At the r2SCAN+rVV10 level, tetragonal aurous bromide (AuBr) (space group P42/ncm, No. 138) shows a main component Vzz of the EFG tensor at Au of -23.8 ×10²¹ V/m², a η of the EFG at Au of 0.44, an Au quadrupolar coupling constant CQ (absolute value) of 315 MHz and a maximum gold nuclear quadrupole resonance (NQR) frequency of 163 MHz.

According to DFT (r2SCAN), antiperovskite Sm3InN has a ΔHf of -1.10 eV/atom.

According to r2SCAN+rVV10, the neutral chromium vacancy (V_Cr) in trigonal Cr2 Li1 Se6 Ti1 (space group P-3m1, No. 164) (Cr-rich) has a formation energy of the unrelaxed defect of 4.25 eV.

According to r2SCAN+rVV10 with HSE06 band edges, tetragonal PZT 50/50 (110) [perovskite (100)]/cubic magnesium sulfide (100) (remark: this method missed its lab check) has a conduction band offset Ec(Pb2ZrTiO6) − Ec(MgS) of -1.49 eV.

At the r2SCAN+rVV10 level, monoclinic Al1 Cl6 Hg1 Na1 (space group C2, No. 5) shows a main component Vzz of the EFG tensor at Hg of -60.1 ×10²¹ V/m² and a η of the EFG at Hg of 0.00.

According to DFT (r2SCAN), AgRuO3 (space group R-3) has a Néel temperature of 136 K, a magnetic ordering temperature in the mean-field approximation of 375 K, a Weiss temperature of -652 K, a total magnon bandwidth W_mag of 67 meV and a maximum spin-wave velocity of 19 km/s.

According to B3LYP, monoclinic perovskite bismuth manganese trioxide (space group C2/c, No. 15) has a magnetization M of 0.80 μB per atom. In the lab, BiMnO3 (C2/c) shows a saturation moment per atom of 0.72 μB (monoclinic perovskite).

At the DFT (r2SCAN) level, rhombohedral Au1 Pd2 Rh1 (space group R-3m, No. 166) shows a main component Vzz of the EFG tensor at Au of 4.81 ×10²¹ V/m², a η of the EFG at Au of 0.00, an Au quadrupolar coupling constant CQ (absolute value) of 63.6 MHz and a maximum gold nuclear quadrupole resonance (NQR) frequency of 31.8 MHz.

At the r2SCAN+rVV10 with HSE06 band edges level, Pm-3m SmRh(110) on I23 Bi12GeO20(110) (remark: this method failed a lab check: a barrier's change between two metals on one substrate; 4f levels left out) shows an electron barrier height of 0.91 eV.

According to DFT (r2SCAN), monoclinic Mg11 Pt1 Y1 (space group C2/m, No. 12) has a main component Vzz of the EFG tensor at Pt of -3.68 ×10²¹ V/m² and a η of the EFG at Pt of 0.12.

According to r2SCAN with HSE06 band edges, the nickel vacancy (V_Ni) in cubic Ni2 O7 Sc2 (space group Fd-3m, No. 227) (reservoirs: phases into which the host would decompose) has a defect formation energy ΔHD,q (q = +4, EF = EV) of 1.93 eV and a defect formation energy ΔHD,q (q = +3, EF = EV) of 2.75 eV.

At the HSE06 + SOC level, Ge2As2Se5 (space group P-3m1) shows an undoped thermopower at 300 K with ∇T along a of -62 μV/K, an undoped thermopower at 600 K with ∇T along a of -21 μV/K, an undoped thermopower at 900 K with ∇T along a of -44 μV/K and a Seebeck coefficient along c at zero doping and T = 300 K of -265 μV/K.

At the DFT (r2SCAN) level, monoclinic Ca2 Ir1 O6 Ru1 (space group C2/m, No. 12) shows a η of the EFG at Ru of 0.21.

According to r2SCAN + SOC, cubic Mn1 Se8 Ti4 (space group F-43m, No. 216) has a Mn orbital moment for magnetization along the a axis of 0.014 μ_B and a μ_orb of Mn (spins ∥ b) of 0.013 μ_B.

According to HSE06 + SOC, monoclinic beryllium diphosphide (BeP2) (space group P21/c, No. 14) has an undoped Seebeck coefficient at 900 K in the density-of-states scattering model of 18 μV/K.

According to r2SCAN + SOC, Sb2Te2Se (space group R3m) (remark: The undoped crystal's own electrons and holes change the coefficient by 10 μV/K or more up to 10¹⁸ per cm³ at 300 K, up to 10¹⁹ at 600 K and up to 10²⁰ at 900 K, and the second set's often at heavier doping and lower temperature too. Those values hang on the gap, and on giving electrons and holes the same relaxation time. r2SCAN usually makes a gap too narrow. HSE06 gives these bands a gap of 0.28 eV) has a S_undoped(600 K) of 28 μV/K.

At the DFT (r2SCAN) level, monoclinic Ga3 In6 Zn1 (space group P21/c, No. 14) shows an energy above the convex hull of 51 meV per atom.

According to DFT (r2SCAN), orthorhombic Eu1 In4 Ir1 (space group Pmma, No. 51) has a main component Vzz of the EFG tensor at Ir of 0.88 ×10²¹ V/m² and a η of the EFG at Ir of 0.47.

At the r2SCAN + SOC level, trigonal Cl6 Mg1 Na1 V1 (space group P-31c, No. 163) shows a MAE per unit volume of -0.12 MJ/m³ and an E_MAE of -0.16 meV per magnetic atom.

According to DFT (r2SCAN), tetragonal Au2 Cr1 Pd5 (space group I4/mmm, No. 139) has an Au quadrupolar coupling constant CQ (absolute value) of 126 MHz and a maximum gold nuclear quadrupole resonance (NQR) frequency of 63.4 MHz.

At the r2SCAN + SOC level, trigonal chromium sesquiselenide (Cr2Se3) (space group P-31c, No. 163) shows a μ_orb of Se (spins ∥ c) of 0.009 μ_B and a Se orbital magnetic moment (spin quantization axis along [1 −1 0]) of 0.010 μ_B.

According to G₀W₀@PBE, triclinic Cs1 Cu1 S6 (space group P-1, No. 2) (using the r2SCAN-rVV10 relaxed structure) has a calculated lowest direct bandgap of 2.31 eV. When Cs1 Cu1 S6 (P-1) is measured, the band gap is 2.2 eV.

At the DFT (r2SCAN) level, monoclinic lithium iridate (Li2IrO3) (space group C2/c, No. 15) shows a ΔHf of -1.56 eV/atom.

According to r2SCAN with HSE06 band edges, S on O's site in Sr2Bi2O2S3 (space group C2/m) (in the growth that favours it most) (remark: further charges may be stable) has a defect formation energy with EF halfway between the VBM and CBM of 1.32 eV.

According to r2SCAN shifted to the HSE06 gap, triclinic Cr1 Ge1 O1 S1 (space group P1, No. 1) has a n(0) of 2.84, an electronic part of the relative permittivity (εel) of 8.13, a real part of the complex refractive index at 589 nm of 2.64, an optical anisotropy Δn in the long-wavelength limit of 0.675, an optical birefringence at 589 nm of 0.592 and a direct absorption edge (α = 1 μm⁻¹) of 1.74 eV.

According to r2SCAN shifted to the HSE06 gap, rhombohedral Mg1 O6 Ru1 Yb2 (space group R-3, No. 148) has a real part of the complex refractive index at 589 nm of 1.67.

According to r2SCAN+rVV10, LiUNpSe4 (space group Imma) has a main component Vzz of the EFG tensor at Li of -0.01 ×10²¹ V/m².

According to DFT (r2SCAN), tetragonal Ho5 Ir4 Si10 (space group P4/mbm, No. 127) has a main component Vzz of the EFG tensor at Ir of -8.02 ×10²¹ V/m², a η of the EFG at Ir of 0.61, an Ir quadrupolar coupling constant CQ (absolute value) of 158 MHz and a maximum iridium nuclear quadrupole resonance (NQR) frequency of 84.0 MHz.

According to DFT (r2SCAN), the 197Au Mössbauer parameters of tetragonal Au1 Ir3 La2 Sb4 (space group P-4m2, No. 115) has a QS(Au) of -1.04 mm/s, a main component Vzz of the EFG tensor at Au of -9.79 ×10²¹ V/m² and a η of the EFG at Au of 0.00.

According to r2SCAN with HSE06 band edges, a hydrogen interstitial (H_i) in tetragonal Ba3 N2 O1 Zn1 (space group P4/mmm, No. 123) (in the growth limit that most favours this defect) has a defect formation energy ΔHD,q (q = +1, EF = EV) of -0.50 eV and a defect formation energy ΔHD,q (q = 0, EF = EV) of 0.79 eV.

At the DFT (r2SCAN) level, the 193Ir Mössbauer parameters of rhombohedral calcium iridate (CaIrO3) (space group R-3, No. 148) shows a QS(Ir) of -1.33 mm/s, a main component Vzz of the EFG tensor at Ir of -8.62 ×10²¹ V/m² and a η of the EFG at Ir of 0.00.

According to r2SCAN+U, monoclinic Eu1 P1 Se3 (space group P21/c, No. 14) has a Weiss temperature of -2.1 K.